Calculated properties

| formula | space group | system | functional | remark | result |
|---|---|---|---|---|---|
| monoclinic CaPtGe(001) surface | P21/c | 10.5 Å thick film | r²SCAN+SOC | - | DOS near EF (about ±0.2 eV) 0.515 states/eV per atom |
| hexagonal V3Se4(0001) surface | P63/m | 8.3 Å thick film | PBEsol | - | DOS near EF (about ±0.2 eV) 0.733 states/eV per atom; spin polarization near the Fermi level 27.57 %; max. atomic spin moment ms 1.198 μB |
| orthorhombic Pt4Pd3(010) surface | Immm | 9.8 Å thick film | v2-sregTM | - | DOS near EF (about ±0.2 eV) 1.807 states/eV per atom |
| tetragonal Sc3Ru2Co(101) surface | P4/mmm | 11.9 Å thick film | HSE06 | - | DOS near EF (about ±0.2 eV) 0.550 states/eV per atom |
| orthorhombic V5Al | Cmmm | - | PBEsol | - | DOS near EF (about ±0.2 eV) 0.981 states/eV per atom; GH 64.59 GPa; isotropic Young's modulus in the Voigt–Reuss–Hill (VRH) scheme 172.9 GPa; νH 0.339; polycrystalline longitudinal sound velocity 6.720 km/s; polycrystalline shear wave velocity 3.319 km/s |
| tetragonal Ru4PdSi5(110) surface | P4/mmm | 8.3 Å thick film | r²SCAN+SOC | - | DOS near EF (about ±0.2 eV) 0.401 states/eV per atom |
| Co2NiAgAl4 | Cmmm | - | HSE06 | - | DOS near EF (about ±0.2 eV) 0.334 states/eV per atom |
| tetragonal YAgCu(110) surface | I4mm | 10.0 Å thick film | PBEsol | - | DOS near EF (about ±0.2 eV) 0.511 states/eV per atom |
| tetragonal TiPt(110) surface | P4/mmm | 17.7 Å thick film | r²SCAN+SOC | - | DOS near EF (about ±0.2 eV) 1.155 states/eV per atom |
| tetragonal CoCuSn4 | P4/mmm | - | r2SCAN | - | DOS near EF (about ±0.2 eV) 0.392 states/eV per atom |
| monoclinic YSc5S6(010) surface | C2/m | 5.5 Å thick film | BEEF-vdW | - | DOS near EF (about ±0.2 eV) 0.642 states/eV per atom |
| tetragonal ZnAl(110) surface | P4/mmm | 7.9 Å thick film | rev-vdW-DF2 | doubtful | DOS near EF (about ±0.2 eV) 0.325 states/eV per atom |
| Y2ScRh3 | - | (010) thin film, around 14 Å thick, {110} surface in the parent cubic setting | optB88-vdW | doubtful | DOS near EF (about ±0.2 eV) 0.605 states/eV per atom |
| rhombohedral Bi3Te4 | R-3m | two-dimensional (2D) nanosheet, 1L | r²SCAN+D3(BJ) | - | DOS near EF (about ±0.2 eV) 0.481 states/eV per atom |
| CaLa2Pd2 | P4/mbm | (100) surface, 11.9 Å film | r²SCAN+SOC | - | DOS near EF (about ±0.2 eV) 0.943 states/eV per atom |
| hexagonal Y2RuIn3(10-10) surface | P63/mmc | 15.0 Å thick film | LDA | - | DOS near EF (about ±0.2 eV) 0.748 states/eV per atom |
| monoclinic Pb2RuBiO6(001) surface | P21/c | 12.5 Å thick film | LDA | not the ground state | DOS near EF (about ±0.2 eV) 0.507 states/eV per atom; spin polarization near the Fermi level 0.24 %; max. atomic spin moment ms 1.286 μB |
| monoclinic BaCu4P2(110) surface | C2/m | 11.4 Å thick film | MS0 | - | DOS near EF (about ±0.2 eV) 0.319 states/eV per atom |
| tetragonal AuIn8 | I4/mmm | - | HSE06 | - | DOS near EF (about ±0.2 eV) 0.379 states/eV per atom |
| hexagonal CaLaPd4Ga2(11-20) surface | P-6m2 | 6.5 Å thick film | r2SCAN | doubtful | DOS near EF (about ±0.2 eV) 0.579 states/eV per atom |
| monoclinic Pd3AgZn(001) surface | C2/m | 21.1 Å thick film | HSE06 | - | DOS near EF (about ±0.2 eV) 0.253 states/eV per atom |
| cubic ScNbRuRh(110) surface | F-43m | 13.4 Å thick film | HSE06 | doubtful | DOS near EF (about ±0.2 eV) 0.524 states/eV per atom |
| rhombohedral CaTaN2(10-10) surface | R-3m | 4.5 Å thick film | HSE06 | - | DOS near EF (about ±0.2 eV) 0.237 states/eV per atom |
| orthorhombic NbW2(100) surface | Cmmm | 6.4 Å thick film | r2SCAN | - | DOS near EF (about ±0.2 eV) 1.058 states/eV per atom |